First-principles data

orthorhombic O4SeSiY2 [Pbcm, #57] by r2SCAN shifted to the HSE06 gap -> threshold energy for direct absorption of 1 per micrometer 3.74 eV, computed absorption threshold measured from the band-gap energy 0.13 eV, threshold energy for direct absorption of 10 per micrometer 3.86 eV, optical absorption coefficient for vertical transitions at a wavelength of 589 nm 0.00 per μm, theoretical maximum power conversion efficiency of a 0.5 μm thick solar cell from direct absorption 0.5 %
orthorhombic Fe10ScZr [Pmmm, #47] by r²SCAN -> saturation magnetisation μ_0M_s 1.60 T, Fermi-level spin polarization -38 %
rhombohedral P2Te4Ti5 [R-3m, #166] by r2SCAN+rVV10 -> Ti 3d electron count per atom (filled states) 3.0, Ti 3d-band center vs. EF (occupied states) -2.32 eV, P 3p electron count per atom (filled states) 3.9, P 3p-band center vs. EF (occupied states) -4.11 eV, Te 5s electron count per atom (filled states) 1.8, Te 5s-band center vs. EF (occupied states) -11.78 eV
tetragonal Dy2Re3Si5 [P4/mnc, #128] by r²SCAN -> E_form -0.64 eV atom⁻¹
monoclinic KGeH3 (germylpotassium) [P21/m, #11] by r²SCAN -> H 1s electron count per atom (filled states) 1.1, DOS-weighted average of E − E_VBM over occupied H 1s states -4.21 eV
Sc8Cu2In [C2/m] by r²SCAN -> d ln M/d ln V 1.81, modulus of hydrostatic compression 66.9 GPa
HfCrZn11 [C2/m] by r²SCAN -> ρλ along the worst axis 32.0 ×10⁻¹⁶ Ω m²
tetragonal BaCeF8Na2 [I-4m2, #119] by r²SCAN -> ab-plane hole mass 4.7 mₑ, hole effective mass along [001] 12 mₑ
tetragonal AgSnZr2 [P4/mmm, #123] by r²SCAN -> density of states at the Fermi energy 0.85 per eV per atom
monoclinic B4Nd2Ni5 [C2/m, #12] by r²SCAN -> K0 157 GPa
orthorhombic Mg2PtZn [Cmcm, #63] by r²SCAN -> ρλ along the worst axis 15.3 ×10⁻¹⁶ Ω m²
orthorhombic AlLaPd [Pnma, #62] by r²SCAN -> cell volume per atom 22.0 A^3/atom
tetragonal BaGeLi2S4 [I-42m, #121] by r2SCAN shifted to the HSE06 gap -> refractive index n (λ → ∞) 2.13, optical dielectric constant 4.55, real part of the complex refractive index at 589 nm 2.21, long-wavelength refractive-index anisotropy 0.007, birefringence at 589 nm 0.010, Abbe's number 21
Sr3ZrTi2O9 [P-3m1] by r²SCAN -> K0 179 GPa
triclinic AgBrF5 [P-1, #2] by r2SCAN+rVV10 -> Ag 4d electron count per atom (filled states) 9.3, DOS-weighted average of E − E_VBM over occupied Ag 4d states -2.36 eV, Br 4p electron count per atom (filled states) 3.3, DOS-weighted average of E − E_VBM over occupied Br 4p states -4.27 eV, F 2p electron count per atom (filled states) 5.5, DOS-weighted average of E − E_VBM over occupied F 2p states -3.53 eV
tetragonal EuNi2PSi [I4mm, #107] by r²SCAN -> Drude plasma frequency 3.32 eV, r.m.s. Fermi speed 3.03 ×10⁵ m/s, ρλ 14.6 ×10⁻¹⁶ Ω m², minimum plasma energy ħω_p 3.15 eV, maximum plasma frequency 3.64 eV, ρλ product along the best axis 12.1 ×10⁻¹⁶ Ω m²
rhombohedral Au6Sr2Zn3 [R-3c, #167] by r²SCAN -> absorption cross section per unit volume of a small sphere in water from 400 to 700 nm 23 μm²/μm³, absorption cross section per unit volume of a small sphere in water from 700 to 1350 nm 5.8 μm²/μm³
orthorhombic Ir3Si2Y [Imma, #74] by r²SCAN -> avg. Im ε_inter for λ from 800 to 2500 nm 21
PdAgAu4 [C2/m] by r²SCAN -> density of states at the Fermi energy 0.26 per eV per atom
rhombohedral BiCsI6Tl2 [R3, #146] by r2SCAN+rVV10 -> DOS-weighted average of E − E_VBM over occupied Bi 6s states -10.53 eV, Bi 6p electron count per atom (filled states) 2.3, I 5p electron count per atom (filled states) 5.3, DOS-weighted average of E − E_VBM over occupied I 5p states -1.57 eV
cubic FeGaIrNb [F-43m, #216], Ir-193 Moessbauer spectrometry by r²SCAN -> δ(Ir) relative to metallic Ir 0.74 mm/s
cubic BNi6Zn2 [Fm-3m, #225] by r²SCAN -> magnetic moment 0.05 Bohr magnetons per atom
rhombohedral Te3Ti2 [R-3, #148] by r2SCAN+rVV10 -> modulus of hydrostatic compression 50.4 GPa
monoclinic Br5CePu [P21/m, #11] by r2SCAN+rVV10 -> computed band gap in the semiconducting spin channel 3.77 eV